Ge1 N2 Ti4 (Cmcm, No. 63) by r2SCAN => intrinsic coherence length ξ_0 from r²SCAN 3042 nm, λ_L (clean limit) 78 nm, λ⟨ω²⟩ (r2SCAN) 497 meV², logarithmic average phonon frequency ω_log in r2SCAN 30.8 meV
NdRhGe3 (I4mm) by r2SCAN => intrinsic coherence length ξ_0 from r²SCAN 1617 nm, r2SCAN London penetration depth λ_L in the clean limit 57 nm, λ⟨ω²⟩ 118 meV², logarithmic average phonon frequency ω_log in r2SCAN 13.8 meV